Relaxed structures from a DFT study of interstitial Ni at the threading edge (a-type) dislocation in GaN (P63mc)

They can include metastable forms and reference structures, such as a clean host or a free molecule. Learned potentials proposed many of the starting structures, and made any amorphous part.

The defect in the dipole's cell (Ga340N340Ni, charge -1, net moment 1 μB), relaxed in r2SCAN:
681
Lattice="27.1075 0 -0.0001 1.6682 27.6389 -0.0003 0 0 10.3674" pbc="T T T"
Ga 26.214 0.359 0
Ga 2.517 0.548 0.001
Ga 5.912 0.704 0
Ga 4.136 3.294 -0.001
Ga 7.599 3.471 0
Ga 27.399 8.521 0
Ga 3.327 8.729 -0.001
Ga 22.706 11.159 -0.001
Ga 25.762 11.25 0
Ga 19.723 16.785 -0.001
Ga 4.563 17.335 0
Ga 7.642 17.405 -0.001
Ga 21.295 19.485 0.013
Ga 2.953 20.049 0.001
Ga 6.069 20.149 0.001
Ga 9.202 20.168 -0.001
Ga 25.016 22.5 0.005
Ga 17.269 22.64 0.008
Ga 4.386 22.845 0
Ga 7.614 22.911 -0.001
Ga 22.78 25.009 0.003
Ga 19.303 25.192 0.008
Ga 26.288 25.262 0.001
Ga 2.586 25.455 0.001
Ga 5.936 25.595 0
N 20.498 22.45 1.827
N 18.035 8.445 1.947
N 21.159 8.383 1.947
N 24.291 8.409 1.948
N 27.403 8.53 1.947
N 14.946 8.59 1.945
N 3.333 8.747 1.939
N 11.931 8.805 1.935
N 6.159 9.155 1.892
N 9.115 9.193 1.886
N 19.644 11.2 1.939
N 22.705 11.169 1.939
N 16.614 11.343 1.939
N 25.756 11.262 1.941
N 1.653 11.468 1.94
N 13.623 11.549 1.937
N 4.585 11.781 1.925
N 10.69 11.827 1.922
N 7.633 11.925 1.918
N 21.185 13.944 1.927
N 24.212 13.985 1.932
N 18.181 14.091 1.932
N 27.2 14.191 1.937
N 15.202 14.307 1.935
N 3.057 14.467 1.936
N 12.226 14.527 1.933
N 6.097 14.629 1.933
N 9.18 14.647 1.932
N 22.701 16.681 1.915
N 19.724 16.809 1.925
N 25.665 16.891 1.929
N 16.768 17.064 1.93
N 1.518 17.179 1.94
N 4.557 17.348 1.941
N 13.773 17.259 1.935
N 7.64 17.414 1.94
N 10.726 17.383 1.939
N 24.1 19.529 1.901
N 21.296 19.555 1.879
N 18.403 19.802 1.913
N 27.011 19.884 1.938
N 15.392 19.985 1.932
N 2.96 20.058 1.944
N 12.317 20.113 1.941
N 6.07 20.153 1.946
N 9.2 20.171 1.945
N 14.052 22.793 1.949
N 19.443 0.144 1.964
N 22.794 0.145 1.968
N 16.043 0.314 1.962
N 26.214 0.323 1.963
N 2.517 0.515 1.964
N 12.65 0.511 1.962
N 5.911 0.684 1.969
N 9.266 0.685 1.968
N 17.817 2.92 1.961
N 21.127 2.868 1.96
N 24.445 2.912 1.962
N 0.718 3.063 1.963
N 14.456 3.076 1.961
N 4.136 3.261 1.968
N 11.052 3.28 1.966
N 7.597 3.462 1.981
N 19.517 5.625 1.956
N 22.766 5.614 1.956
N 16.256 5.715 1.958
N 26.038 5.685 1.959
N 2.26 5.845 1.963
N 12.943 5.884 1.961
N 5.68 6.117 1.974
N 9.53 6.161 1.972
N 25.007 22.491 1.952
N 17.279 22.626 1.953
N 28.257 22.695 1.952
N 4.385 22.834 1.953
N 7.613 22.903 1.953
N 10.833 22.889 1.952
N 22.791 24.971 1.976
N 19.277 25.199 1.969
N 26.293 25.223 1.965
N 2.589 25.425 1.96
N 15.887 25.392 1.955
N 5.936 25.574 1.961
N 9.244 25.624 1.96
N 12.548 25.558 1.958
Ga 19.816 18.669 2.542
Ga 18.916 21.611 2.491
Ga 20.945 24.121 2.545
Ga 19.464 1.996 2.588
Ga 22.787 1.999 2.589
Ga 16.103 2.147 2.59
Ga 26.165 2.157 2.592
Ga 2.465 2.349 2.596
Ga 12.714 2.347 2.593
Ga 5.896 2.537 2.598
Ga 9.297 2.541 2.597
Ga 21.137 4.711 2.59
Ga 17.867 4.763 2.589
Ga 24.414 4.755 2.591
Ga 0.631 4.895 2.593
Ga 14.559 4.91 2.59
Ga 4.024 5.091 2.599
Ga 11.175 5.115 2.595
Ga 7.59 5.322 2.635
Ga 19.577 7.467 2.591
Ga 22.733 7.456 2.592
Ga 25.887 7.524 2.593
Ga 16.44 7.555 2.591
Ga 1.901 7.666 2.596
Ga 13.346 7.706 2.592
Ga 4.93 7.877 2.596
Ga 10.342 7.915 2.592
Ga 21.167 10.22 2.591
Ga 24.256 10.246 2.593
Ga 18.089 10.285 2.591
Ga 15.052 10.434 2.59
Ga 27.32 10.369 2.594
Ga 3.224 10.585 2.591
Ga 12.059 10.644 2.587
Ga 6.143 10.948 2.59
Ga 9.142 10.978 2.587
Ga 19.647 13.031 2.586
Ga 22.707 12.997 2.588
Ga 25.757 13.092 2.592
Ga 16.633 13.185 2.587
Ga 1.653 13.306 2.591
Ga 13.648 13.394 2.586
Ga 4.617 13.594 2.592
Ga 10.675 13.636 2.589
Ga 7.643 13.723 2.591
Ga 21.18 15.763 2.577
Ga 24.225 15.803 2.588
Ga 18.185 15.929 2.581
Ga 27.219 16.022 2.59
Ga 15.217 16.154 2.582
Ga 3.08 16.294 2.592
Ga 6.113 16.446 2.592
Ga 12.221 16.354 2.588
Ga 9.178 16.464 2.591
Ga 22.637 18.493 2.56
Ga 25.642 18.702 2.594
Ga 16.857 18.913 2.573
Ga 1.479 19.014 2.592
Ga 13.827 19.095 2.584
Ga 4.537 19.176 2.593
Ga 7.64 19.241 2.591
Ga 10.747 19.212 2.589
Ga 23.757 21.219 2.646
Ga 26.724 21.695 2.596
Ga 15.63 21.81 2.572
Ga 2.806 21.882 2.59
Ga 12.422 21.944 2.583
Ga 6.016 21.982 2.589
Ga 9.221 22.003 2.588
Ga 24.618 24.284 2.596
Ga 17.534 24.44 2.57
Ga 28.049 24.511 2.59
Ga 14.182 24.623 2.581
Ga 4.296 24.663 2.59
Ga 7.601 24.737 2.589
Ga 10.883 24.724 2.587
Ga 22.775 26.855 2.584
Ga 19.371 27.015 2.585
Ga 26.211 27.054 2.59
Ga 15.973 27.22 2.586
Ga 2.521 27.252 2.592
Ga 5.912 27.413 2.592
Ga 12.595 27.399 2.589
Ga 9.257 27.468 2.591
Ga 7.648 8.442 2.718
N 21.139 4.724 4.549
N 17.869 4.777 4.548
N 24.414 4.773 4.549
N 14.566 4.927 4.55
N 16.449 7.548 4.537
N 19.58 7.465 4.539
N 22.733 7.456 4.54
N 25.881 7.524 4.539
N 1.884 7.66 4.534
N 13.368 7.692 4.531
N 4.899 7.854 4.525
N 10.38 7.887 4.52
N 7.653 8.151 4.511
N 21.166 10.209 4.533
N 24.26 10.236 4.534
N 18.084 10.27 4.533
N 15.047 10.414 4.532
N 27.327 10.355 4.535
N 3.235 10.567 4.53
N 12.052 10.623 4.527
N 6.16 10.904 4.507
N 9.129 10.936 4.504
N 19.639 13.01 4.525
N 22.711 12.981 4.526
N 25.768 13.079 4.531
N 16.621 13.162 4.528
N 1.67 13.286 4.531
N 13.633 13.369 4.528
N 4.635 13.569 4.524
N 10.661 13.612 4.521
N 7.645 13.701 4.518
N 21.177 15.736 4.508
N 24.228 15.794 4.521
N 18.174 15.903 4.519
N 27.228 16.007 4.529
N 15.203 16.127 4.526
N 3.094 16.274 4.531
N 12.208 16.333 4.528
N 6.12 16.43 4.53
N 9.173 16.448 4.528
N 22.646 18.48 4.498
N 19.785 18.615 4.49
N 25.622 18.703 4.524
N 16.845 18.883 4.522
N 1.475 18.997 4.537
N 13.822 19.077 4.532
N 4.537 19.166 4.538
N 7.639 19.233 4.537
N 10.744 19.201 4.535
N 23.593 21.323 4.484
N 18.837 21.59 4.486
N 15.624 21.806 4.535
N 2.801 21.886 4.547
N 12.421 21.944 4.541
N 6.015 21.986 4.545
N 9.22 22.005 4.544
N 20.987 24.154 4.541
N 17.532 24.468 4.544
N 14.181 24.641 4.547
N 10.882 24.738 4.549
N 19.462 2.018 4.554
N 22.791 2.024 4.555
N 16.106 2.168 4.553
N 26.168 2.191 4.554
N 2.466 2.383 4.558
N 12.714 2.377 4.557
N 5.897 2.561 4.567
N 9.295 2.563 4.567
N 0.627 4.919 4.551
N 4.021 5.12 4.561
N 11.181 5.139 4.559
N 7.595 5.332 4.593
N 26.698 21.702 4.551
N 24.621 24.321 4.562
N 28.047 24.536 4.555
N 4.295 24.683 4.553
N 7.601 24.753 4.551
N 22.779 26.881 4.562
N 19.381 27.033 4.556
N 26.216 27.092 4.556
N 2.523 27.287 4.555
N 15.972 27.251 4.552
N 5.915 27.439 4.557
N 12.592 27.423 4.555
N 9.256 27.489 4.557
Ga 24.036 19.594 5.148
Ga 18.438 19.775 5.148
Ga 17.304 22.629 5.149
Ga 19.441 0.159 5.18
Ga 22.792 0.167 5.178
Ga 16.053 0.324 5.181
Ga 26.211 0.356 5.184
Ga 2.516 0.547 5.185
Ga 12.655 0.534 5.181
Ga 5.912 0.703 5.184
Ga 9.27 0.702 5.183
Ga 17.817 2.936 5.179
Ga 21.126 2.881 5.18
Ga 24.445 2.934 5.18
Ga 0.716 3.093 5.182
Ga 14.462 3.095 5.18
Ga 4.136 3.294 5.183
Ga 11.055 3.309 5.18
Ga 7.599 3.47 5.183
Ga 19.519 5.632 5.179
Ga 22.764 5.624 5.18
Ga 16.262 5.722 5.176
Ga 26.033 5.698 5.179
Ga 2.252 5.859 5.176
Ga 12.953 5.892 5.172
Ga 5.682 6.142 5.172
Ga 9.529 6.189 5.168
Ga 18.037 8.439 5.181
Ga 21.159 8.38 5.181
Ga 24.289 8.407 5.182
Ga 27.397 8.523 5.184
Ga 14.954 8.576 5.181
Ga 3.326 8.73 5.183
Ga 11.943 8.783 5.179
Ga 6.194 9.101 5.163
Ga 9.091 9.139 5.159
Ga 19.641 11.192 5.181
Ga 22.706 11.164 5.182
Ga 16.61 11.329 5.18
Ga 25.76 11.256 5.184
Ga 1.662 11.453 5.183
Ga 13.618 11.529 5.178
Ga 4.606 11.755 5.178
Ga 10.675 11.8 5.175
Ga 7.637 11.902 5.175
Ga 21.181 13.941 5.176
Ga 24.211 13.988 5.183
Ga 18.176 14.082 5.177
Ga 27.21 14.18 5.183
Ga 15.193 14.288 5.176
Ga 3.074 14.447 5.183
Ga 12.214 14.507 5.179
Ga 6.106 14.614 5.181
Ga 9.176 14.632 5.18
Ga 22.68 16.704 5.171
Ga 19.733 16.813 5.157
Ga 25.656 16.892 5.182
Ga 16.77 17.044 5.172
Ga 1.522 17.161 5.184
Ga 13.771 17.241 5.179
Ga 4.561 17.335 5.185
Ga 7.641 17.405 5.183
Ga 10.724 17.371 5.182
Ga 21.269 19.568 5.235
Ga 26.982 19.871 5.186
Ga 2.946 20.049 5.187
Ga 15.412 19.971 5.177
Ga 6.066 20.149 5.185
Ga 12.326 20.105 5.181
Ga 9.202 20.168 5.184
Ga 20.473 22.379 5.22
Ga 24.931 22.475 5.161
Ga 28.234 22.7 5.182
Ga 4.377 22.843 5.184
Ga 14.068 22.798 5.174
Ga 7.613 22.91 5.183
Ga 10.84 22.894 5.18
Ga 22.785 24.987 5.178
Ga 19.301 25.179 5.173
Ga 26.282 25.252 5.186
Ga 15.9 25.408 5.176
Ga 2.581 25.451 5.184
Ga 5.935 25.593 5.183
Ga 9.247 25.638 5.182
Ga 12.555 25.573 5.179
N 19.443 0.138 7.15
N 22.793 0.143 7.149
N 16.048 0.302 7.145
N 26.213 0.322 7.147
N 2.516 0.514 7.147
N 12.651 0.509 7.145
N 17.818 2.917 7.144
N 21.126 2.865 7.144
N 24.445 2.911 7.145
N 0.717 3.062 7.146
N 14.458 3.072 7.145
N 19.517 5.625 7.139
N 22.765 5.614 7.14
N 16.256 5.714 7.141
N 26.038 5.686 7.142
N 2.26 5.846 7.147
N 12.944 5.884 7.145
N 18.035 8.446 7.13
N 21.159 8.384 7.131
N 24.291 8.412 7.131
N 27.401 8.534 7.131
N 14.947 8.592 7.129
N 3.332 8.749 7.123
N 11.931 8.805 7.118
N 6.158 9.156 7.076
N 9.116 9.194 7.07
N 19.645 11.202 7.122
N 22.704 11.174 7.122
N 16.617 11.348 7.123
N 25.751 11.271 7.125
N 1.651 11.472 7.123
N 13.624 11.55 7.12
N 4.584 11.783 7.109
N 10.691 11.828 7.105
N 7.633 11.926 7.102
N 21.184 13.95 7.109
N 24.199 14.009 7.116
N 18.189 14.104 7.115
N 27.194 14.199 7.121
N 15.205 14.309 7.119
N 3.054 14.469 7.12
N 12.228 14.528 7.117
N 6.096 14.629 7.117
N 9.18 14.647 7.116
N 22.667 16.734 7.092
N 19.744 16.837 7.092
N 25.646 16.904 7.112
N 16.778 17.063 7.112
N 1.508 17.181 7.124
N 4.552 17.348 7.124
N 13.78 17.26 7.119
N 7.639 17.414 7.124
N 10.729 17.383 7.122
N 24.007 19.552 7.073
N 18.483 19.785 7.094
N 26.968 19.88 7.126
N 15.427 19.981 7.119
N 2.942 20.055 7.129
N 12.329 20.111 7.126
N 6.064 20.151 7.13
N 9.202 20.17 7.129
N 20.432 22.453 7.095
N 24.968 22.476 7.119
N 17.261 22.629 7.105
N 28.243 22.69 7.134
N 4.379 22.832 7.136
N 14.048 22.793 7.127
N 7.611 22.901 7.136
N 10.833 22.888 7.134
N 19.29 25.169 7.138
N 26.29 25.218 7.149
N 2.586 25.422 7.144
N 15.887 25.39 7.138
N 5.935 25.573 7.144
N 9.244 25.623 7.144
N 12.548 25.558 7.141
N 5.91 0.683 7.152
N 9.266 0.685 7.151
N 4.136 3.261 7.151
N 11.052 3.279 7.15
N 7.597 3.462 7.164
N 5.68 6.117 7.158
N 9.531 6.16 7.156
N 22.785 24.966 7.155
Ni 21.247 20.727 7.348
Ga 19.463 1.994 7.773
Ga 22.787 1.999 7.773
Ga 16.105 2.141 7.773
Ga 26.165 2.156 7.776
Ga 2.465 2.348 7.779
Ga 12.715 2.346 7.776
Ga 5.896 2.537 7.782
Ga 9.297 2.541 7.78
Ga 21.137 4.71 7.774
Ga 17.867 4.762 7.773
Ga 24.414 4.755 7.774
Ga 0.63 4.895 7.776
Ga 14.56 4.908 7.773
Ga 4.024 5.092 7.782
Ga 11.176 5.115 7.779
Ga 7.59 5.322 7.819
Ga 19.578 7.467 7.775
Ga 22.733 7.457 7.776
Ga 25.886 7.525 7.777
Ga 16.441 7.555 7.775
Ga 1.899 7.668 7.779
Ga 13.347 7.706 7.776
Ga 4.929 7.878 7.78
Ga 10.342 7.916 7.776
Ga 21.167 10.221 7.775
Ga 24.255 10.249 7.776
Ga 18.089 10.286 7.774
Ga 15.054 10.436 7.773
Ga 27.316 10.374 7.777
Ga 3.222 10.587 7.774
Ga 12.06 10.645 7.771
Ga 6.142 10.949 7.773
Ga 9.142 10.978 7.771
Ga 19.648 13.032 7.771
Ga 22.706 13.001 7.772
Ga 25.747 13.105 7.774
Ga 16.639 13.191 7.77
Ga 1.647 13.311 7.774
Ga 13.651 13.395 7.769
Ga 4.615 13.595 7.776
Ga 10.677 13.637 7.773
Ga 7.642 13.723 7.774
Ga 21.18 15.76 7.764
Ga 24.199 15.833 7.772
Ga 18.199 15.941 7.767
Ga 27.204 16.032 7.774
Ga 15.223 16.154 7.768
Ga 3.073 16.297 7.776
Ga 6.111 16.447 7.776
Ga 12.225 16.355 7.772
Ga 9.178 16.465 7.775
Ga 22.528 18.545 7.751
Ga 19.889 18.65 7.775
Ga 25.578 18.715 7.775
Ga 16.888 18.899 7.764
Ga 1.453 19.015 7.776
Ga 13.843 19.094 7.769
Ga 4.527 19.176 7.776
Ga 7.638 19.241 7.774
Ga 10.753 19.212 7.772
Ga 18.766 21.609 7.791
Ga 26.696 21.697 7.774
Ga 15.611 21.813 7.762
Ga 2.797 21.881 7.772
Ga 12.418 21.943 7.768
Ga 6.013 21.982 7.772
Ga 9.22 22.002 7.771
Ga 20.962 24.187 7.781
Ga 24.62 24.273 7.779
Ga 17.524 24.442 7.761
Ga 28.048 24.507 7.774
Ga 14.178 24.623 7.766
Ga 4.295 24.661 7.773
Ga 7.6 24.736 7.773
Ga 10.882 24.723 7.771
Ga 22.78 26.858 7.77
Ga 19.373 27.003 7.771
Ga 26.211 27.052 7.773
Ga 15.972 27.219 7.771
Ga 2.52 27.251 7.775
Ga 5.912 27.412 7.775
Ga 12.594 27.398 7.772
Ga 9.256 27.467 7.775
Ga 7.648 8.443 7.901
Ga 23.686 21.253 7.885
N 21.337 21.017 9.212
N 19.462 2.022 9.738
N 22.794 2.03 9.738
N 16.103 2.174 9.736
N 26.17 2.193 9.737
N 2.467 2.384 9.741
N 12.712 2.379 9.74
N 21.139 4.725 9.732
N 17.869 4.778 9.732
N 24.415 4.774 9.733
N 0.628 4.92 9.734
N 14.565 4.928 9.733
N 4.021 5.12 9.744
N 11.18 5.14 9.742
N 16.449 7.548 9.72
N 19.58 7.465 9.723
N 22.733 7.455 9.723
N 25.882 7.523 9.722
N 1.885 7.659 9.718
N 13.367 7.692 9.715
N 4.9 7.854 9.708
N 10.38 7.887 9.704
N 7.654 8.151 9.695
N 21.166 10.206 9.717
N 24.261 10.233 9.718
N 18.083 10.267 9.716
N 15.046 10.412 9.715
N 27.329 10.351 9.717
N 3.236 10.565 9.713
N 12.052 10.623 9.71
N 6.16 10.903 9.691
N 9.13 10.936 9.687
N 19.638 13.004 9.708
N 22.712 12.974 9.709
N 25.774 13.07 9.711
N 16.616 13.156 9.71
N 1.674 13.282 9.714
N 13.631 13.368 9.712
N 4.636 13.568 9.707
N 10.661 13.612 9.705
N 7.646 13.7 9.702
N 21.175 15.724 9.692
N 24.242 15.77 9.7
N 18.166 15.886 9.7
N 27.239 15.996 9.711
N 15.201 16.124 9.71
N 3.097 16.273 9.715
N 12.208 16.333 9.712
N 6.121 16.43 9.713
N 9.174 16.448 9.712
N 22.708 18.415 9.655
N 19.745 18.56 9.682
N 25.656 18.678 9.697
N 16.833 18.875 9.7
N 1.486 18.996 9.718
N 13.817 19.076 9.713
N 4.542 19.165 9.72
N 7.64 19.233 9.72
N 10.742 19.201 9.718
N 23.789 21.276 9.728
N 18.728 21.597 9.717
N 26.744 21.707 9.73
N 15.595 21.813 9.719
N 2.817 21.886 9.729
N 12.411 21.945 9.724
N 6.019 21.986 9.728
N 9.218 22.005 9.727
N 20.978 24.261 9.727
N 24.63 24.325 9.746
N 17.525 24.475 9.728
N 28.053 24.541 9.739
N 14.175 24.645 9.731
N 4.298 24.685 9.736
N 10.88 24.739 9.733
N 7.601 24.753 9.734
N 22.789 26.899 9.744
N 19.37 27.046 9.737
N 26.219 27.099 9.738
N 2.525 27.29 9.738
N 15.968 27.257 9.735
N 5.915 27.441 9.741
N 12.59 27.425 9.739
N 9.256 27.49 9.74
N 5.898 2.562 9.751
N 9.294 2.564 9.75
N 7.594 5.333 9.776
Ga 6.194 9.1 10.347
Ga 9.091 9.139 10.342
Ga 18.426 19.772 10.349
Ga 20.55 22.388 10.307
Ga 19.438 0.162 10.36
Ga 22.796 0.174 10.364
Ga 16.05 0.33 10.365
Ga 12.653 0.537 10.365
Ga 9.269 0.703 10.366
Ga 17.816 2.937 10.362
Ga 21.126 2.883 10.363
Ga 24.446 2.937 10.364
Ga 0.717 3.094 10.366
Ga 14.46 3.097 10.363
Ga 11.054 3.31 10.364
Ga 19.519 5.632 10.362
Ga 22.764 5.624 10.363
Ga 16.261 5.722 10.36
Ga 26.034 5.698 10.362
Ga 2.253 5.859 10.359
Ga 12.952 5.892 10.355
Ga 5.682 6.142 10.355
Ga 9.528 6.19 10.352
Ga 18.037 8.437 10.364
Ga 21.159 8.378 10.365
Ga 24.29 8.405 10.366
Ga 14.953 8.575 10.364
Ga 11.943 8.783 10.363
Ga 19.64 11.187 10.365
Ga 16.608 11.326 10.363
Ga 1.663 11.45 10.366
Ga 13.617 11.528 10.361
Ga 4.607 11.755 10.361
Ga 10.675 11.8 10.359
Ga 7.637 11.902 10.358
Ga 21.181 13.932 10.363
Ga 24.217 13.973 10.366
Ga 18.172 14.072 10.361
Ga 27.214 14.173 10.365
Ga 15.192 14.286 10.36
Ga 3.075 14.446 10.365
Ga 12.214 14.507 10.363
Ga 6.107 14.613 10.365
Ga 9.176 14.632 10.364
Ga 22.693 16.673 10.361
Ga 25.666 16.875 10.363
Ga 16.769 17.041 10.356
Ga 1.525 17.16 10.366
Ga 13.771 17.241 10.362
Ga 10.724 17.371 10.365
Ga 24.071 19.536 10.352
Ga 26.994 19.871 10.363
Ga 15.407 19.973 10.358
Ga 12.323 20.106 10.364
Ga 28.261 22.706 10.365
Ga 14.053 22.801 10.363
Ga 10.836 22.895 10.365
Ga 15.897 25.414 10.361
Ga 9.247 25.64 10.366
Ga 12.553 25.576 10.363
